DFT results

When the gas-phase dissociation HfHCl3⁺ → HfCl3⁺ + H is calculated with ωB97M-V//ωB97X-D3(BJ) (remark: not checked against measurements), the dissociation energy at 0 K is 0.33 eV.
We ran rev-vdW-DF2 with HSE06 band edges on $\mathrm{Cr_{i}}$ in alpha-SnO (using elemental reference phases for the atomic chemical potentials) (remark: an unsure finite-size correction; a lower state may be missing; not checked against measurements) and found that its formation energy with the Fermi level at midgap is 2.17 eV and its lowest-formation-energy charge state at midgap is 0.00 e.
We ran rev-vdW-DF2//r²SCAN+rVV10 on the removal of one surface atom as Ir(g) on clean Ir(111) surface after uptake of 1.3 Cl atoms/nm² (0.76 nm² supercell) (remark: not checked against measurements; an upper bound) and found that its minimum removal energy over the sites sampled, any ligands coming from the surface is 8.89 eV.
When the reaction O-H* + MoOCl4 → O-MoCl4(OH)* on a-Ta$_{2}$O$_{5}$ (4.7 OH/nm²) (supercell area 1.27 nm², p$_{gas}$ = 10 Pa) is calculated with transition-state theory on r²SCAN+rVV10 (remark: this method missed its lab check on sticking probabilities; includes a surface proton's move; one patch of a glass that a learned potential made; the slab has a lower form; with estimated vibrations), the log₁₀ of the Arrhenius prefactor for the surface reaction starting from the adsorbed state, in s⁻¹, at 250 °C is 12.6 and the log10 of the rate constant from the adsorbed state in s⁻¹ at 250 °C is 6.5.
We ran r²SCAN+rVV10 on oxygen vacancy (V_O) close to the interface between amorphous Al$_{2}$O$_{3}$ and amorphous In$_{3}$GaZn$_{2}$O$_{8}$ (1.7 Å into the amorphous In3GaZn2O8 from interface 2, total charge 0, reaction: the O vacancy + H2 → 2 H on its cations) (remark: one path at one site in one model; an end point may not be fully relaxed; not checked against measurements) and found that its E$_{IS}$ relative to neutral site + H$_{2}$(g) is 0.38 eV, its TS energy referenced to the separated reactants, neutral site and gas-phase H$_{2}$ is 1.52 eV and its ΔE$_{FS}$ vs. neutral site + H$_{2}$(g) is 0.39 eV.
When a full inhibitor layer of butanoic acid (bound by nPrCOOH → C4H7O* + O* + ½ H2) on bare Mo(110) (1.54 nm² cell, 3.9 molecules per nm²) is calculated with r²SCAN+rVV10 (remark: the first product reacted further), the average carbon–molybdenum distance for the bonds that attach the adsorbate to the surface is 2.28 Å, the average oxygen–molybdenum distance for the bonds that attach the adsorbate to the surface is 2.17 Å, the average total Bader charge of the largest chemisorbed fragment of a molecule is -1.04 e and the inhibitor-induced change in the dipole moment of the cell, relative to the uninhibited surface, positive if its positive end points away from the surface is 0.63 e Å.
We ran r²SCAN on the $\mathrm{V_{Si}}$–$\mathrm{H_{i}}$ pair in low quartz (SiO$_{2}$) (charge -1, atom: O with 1 H at 1.07 Å and 1 Si at 1.58 Å, 1.1 Å from the defect) and found that its ground-state Bader charge of O is -1.54 e and its shift in the QTAIM atomic charge of O from its value in the defect-free crystal is 0.08 e.
When an In atom (bonded to 5 O at 2.04 to 2.14 Å) in low-density amorphous InGaZnO$_{4}$ (5.24 g/cm³) (undefected host, quenched structure no. 4) is calculated with r²SCAN (remark: such values missed their lab check, which had only other elements; a learned potential made the glass), the C_Q (e²qQ/h) of ¹¹⁵In is 213 MHz and the quadrupole asymmetry parameter η is 0.49.
When a suspended (100)-oriented film, 0.69 nm in thickness, of tetragonal NbAs [I4$_{1}$md, no. 109] (4-layer slab at 300 K, current in the [010] direction) is calculated with PBEsol + non-self-consistent spin-orbit coupling on rescaled r²SCAN geometries (remark: not checked against measurements; a slightly lower magnetic state may exist), the ballistic conductance divided by width (G$_{b}$/W) is 4.10 G₀/nm, the G$_{ballistic}$/A is 0.461 ×10¹⁵ S/m², the per-area ballistic conductance ratio (G/A)/(G/A)_bulk is 9.94 and the relative conductivity σ/σ$_{bulk}$ (constant-τ approximation, same τ for both) is 5.17.
When the reaction Ru(CH2CHCHCH2)(PhEt)(g) + 16 O2(g) → Ru(s) + 12 CO2(g) + 8 H2O(g) (PhEt: ethylbenzene) is calculated with ωB97M(2) with measured sublimation enthalpies (remark: the same calculation in ωB97M-V missed its lab check), the enthalpy change of the reaction at 298 K is -69.38 eV.
When the gas-phase dissociative ionization e⁻ + NsBu2 → CH3CH2CHNCH(CH3)CH2CH3⁺ + CH3 + 2 e⁻ (parent molecule: di-sec-butylaminyl radical) is calculated with B2GP-PLYP-D3(BJ)//ωB97X-D3(BJ) (remark: not checked against measurements), the 0 K thermochemical limit for the reaction is 9.07 eV.
When $\mathrm{Zn_{i}}$ in α-Al$_{2}$O$_{3}$ (+2 charge state, excluding phonon scattering by free carriers, isotropic average) is calculated with PBEsol (partly with r²SCAN force constants) + T-matrix and Boltzmann transport (remark: the same calculation in r2SCAN missed its lab check on dopants that give free carriers; the defect's scattering is probably a little low), the κ$_{ph}$ (T = 300 K, n$_{def}$ = 1 × 10¹⁷ cm⁻³) is 36.4 W m⁻¹ K⁻¹, the lattice thermal conductivity at 300 K for a defect concentration of 1 × 10¹⁸ cm⁻³ is 36.3 W m⁻¹ K⁻¹, the phonon contribution to the thermal conductivity at 300 K with 1 × 10¹⁹ defects per cm³ is 35.0 W m⁻¹ K⁻¹, the phononic thermal conductivity at 300 K with 1 × 10²⁰ defects per cubic centimeter is 27.1 W m⁻¹ K⁻¹ and the k$_{L}$ (300 K, defect conc. 1e21 cm⁻³) is 13.6 W m⁻¹ K⁻¹.
When the reaction RhCp(CO)2* → Rh(cyclo[CCHCHCHCH])(CO)2* + H* on Rh(111) precovered with 5.7 CO per nm² (1.57 nm² cell) is calculated with r²SCAN+rVV10//rev-vdW-DF2 (remark: the same calculation in rev-vdW-DF2 missed its lab check on clean surfaces' barriers; the barrier may be too high, as the path starts above the reactants' lowest state; the slab's lower magnetic state isn't used), the energy barrier for the surface reaction from the adsorbed initial state is 0.72 eV, the transition-state energy relative to the separately adsorbed products is 1.47 eV and the energy of the activated complex relative to the reactant in the gas phase is -3.20 eV.
We ran HSE06 ΔSCF on r²SCAN+rVV10 geometries on an N atom (in C6H15HfN2; bonded to 2 C and Hf, and to Hf of the surface; N-C 1.47 to 1.49 Å, N-Hf 2.16 Å, N-surface Hf 2.49 Å) of the adsorbed product of the step O-Hf(NEtMe)3* → O-Hf(NEtMe)(NMeCHMe)* + HNEtMe (earlier: Hf(NEtMe)4 binds at O-H and loses NEtMe as HNEtMe) on hydroxylated monoclinic HfO2(-111), with 2.3 terminal OH and 2.3 bridging OH per nm² (coverage 0.76 per nm²) (remark: its lab check passed, but had no case like this; the product may have lower forms) and found that its N 1s core-electron binding energy (CEBE) from the adsorbate-free substrate's vacuum level on a scale anchored to one measured line is 403.35 eV.
We ran HSE06 on r²SCAN geometries on a hydroxyl's H at interstitial H (charge +1) in amorphous 2:1:1 indium-gallium-zinc oxide (remark: such values missed their lab check, which had only other elements; a learned potential made the glass; some sites aren't minima in HSE06; some sites include a lasting rearrangement of the glass) and found that its size of the quadrupole coupling C_Q of ²H (mean over the 4 sites where its O is bonded to 1 In, 1 Ga and 1 Zn) is 0.165 MHz.
When the CH$_{3}$CCHCCH$_{2}$ adsorbate on the Ni/Si-terminated NiSi(111) facet is calculated with RPBE//rev-vdW-DF2 (remark: the same calculation in rev-vdW-DF2 missed its lab check), the reaction energy of formation from gaseous CH$_{4}$ and gaseous H$_{2}$ is 5.63 eV.
When the band of the Si-H stretch of SiH bonded to Ge and two Si (one mode per cell) at the reacting site after the step Cl* + H* → HCl(g) (at two bonded surface atoms (Ge-Cl and Ge-H)) on otherwise H-covered Si(110) (1.3 nm² cell) is calculated with rev-vdW-DF2 (remark: not checked against measurements; the product may have lower forms), the IR intensity per cell from the dynamic dipole normal to the surface is 6.2 km/mol.
When a single Cl adatom on monolayer WSe2 is calculated with r²SCAN+rVV10 (remark: this method missed its lab check on barriers), the adatom migration barrier for hopping in the most favourable direction is 0.130 eV.
When the gas-phase dissociative electron attachment e⁻ + nacnac → CH3NC(CH3)CHC(CH3)N + CH3⁻ (parent molecule: the neutral radical of the N,N'-dimethyl-2,4-pentanediiminato ligand) is calculated with B2GP-PLYP-D3(BJ)//ωB97X-D3(BJ) (remark: not checked against measurements; spin-contaminated), the 0 K thermochemical limit for the reaction is 2.99 eV.
When wz-Al$_{0.75}$Sc$_{0.25}$N with a cation-site La concentration of 12.5% (no applied stress, one SQS realization with cell contents Al$_{30}$Sc$_{12}$La$_{6}$N$_{48}$) is calculated with r²SCAN, the ε$_{⊥}$^S (static, E ⊥ c) is 11.82 and the static dielectric tensor component ε$_{33}$ at fixed strain is 15.70.
We ran GGA-PBEsol on the band of the Si-C stretch of CH3 bonded to Si (mixed with the skeletal bend at Si bonded to C and three N; rock of CH3 bonded to Si; the lower in wavenumber of 2 such; one mode per cell) at the reacting site after the step N-H* + SiMe2(NMe2)2 → N-SiMe(NMe2)2* + CH4 on (0001) surface of β-Si$_{3}$N$_{4}$ bearing 6.0 NH$_{2}$ and 6.0 NH per square nanometer (1.5 nm² surface cell) (remark: the product may have lower forms) and found that its mean length of the bonds involved in the stretch is 1.873 Å.
When ordinary Hf–O bond in the vicinity of the interface of amorphous HfO$_{2}$ on amorphous In$_{2}$O$_{3}$ (1.5 Å into the amorphous HfO2 from interface 2, total charge 0, reaction: among the atoms of Hf-O + H2, a step that breaks In-O, In-O, In-O, In-O, In-O, O-Hf and H-H and forms In-O, In-O, In-O, In-O, In-O, In-O, In-O, O-H and O-H) is calculated with HISS (remark: one path at one site in one model; a more direct path may be much lower; an end point may not be fully relaxed; may include a change elsewhere in the stack; more than one step, with one saddle converged; not checked against measurements), the forward activation energy is 1.33 eV.
We ran RPBE//r²SCAN+rVV10 on the etch step *ReO2 + *O → ReO3(g) (the Re is an adatom, and takes O from the terrace) on Re(0001) bearing 1.0 terrace O per nm² (1.05 nm² supercell) (remark: not checked against measurements; a higher saddle may lie on the way; the open-shell product is less sure) and found that its overall energy barrier, desorption included (largest energy rise from any state to any later state) is 3.80 eV.
We ran ωB97M-V//ωB97X-D3(BJ) on the gas-phase dissociative electron attachment e⁻ + ZrCl3(NEtMe) → ZrCl3⁻ + NEtMe (remark: not checked against measurements; a ground state's spin is unsure) and found that its 0 K thermochemical limit for the reaction is 2.41 eV.